Computed values

r²SCAN, for the best-conducting or the mean polarisation run on cubic LuPd2Cd [Fm-3m] finished: lowest plasmon energy for the electric field along the most conductive direction or averaged over directions = 6.14 eV
r²SCAN, for the best-conducting or the mean polarisation run on orthorhombic TaWTe4 [Pmn21] finished: lowest plasmon energy for the electric field along the most conductive direction or averaged over directions = 19.36 eV
r²SCAN, for the best-conducting or the mean polarisation run on cubic LiRuGa2 [Fm-3m] finished: lowest plasmon energy for the electric field along the most conductive direction or averaged over directions = 3.78 eV
PBEsol, for the best-conducting or the mean polarisation run on BaGe5 [P6/mmm], wavelength: 800, thickness: 10 finished: lowest plasmon energy for the electric field along the most conductive direction or averaged over directions = 12.66 eV
r²SCAN+rVV10, for the best-conducting or the mean polarisation run on tetragonal BeTeCl2 [I-4m2], wavelength: 2480, thickness: 10 finished: lowest plasmon energy for the electric field along the most conductive direction or averaged over directions = 3.54 eV
r²SCAN, for the best-conducting or the mean polarisation run on hexagonal Mg2GaB2 [P63/mmc] finished: lowest plasmon energy for the electric field along the most conductive direction or averaged over directions = 16.57 eV
r²SCAN+rVV10, for the best-conducting or the mean polarisation run on ZrSi2-type LuGe2 (remark: above a zero of ε1 at 3.00 eV that is too damped to count) finished: lowest plasmon energy for the electric field along the most conductive direction or averaged over directions = 16.57 eV
r²SCAN+rVV10, for the best-conducting or the mean polarisation run on tetragonal LiHg2In [P4/mmm] finished: lowest plasmon energy for the electric field along the most conductive direction or averaged over directions = 9.78 eV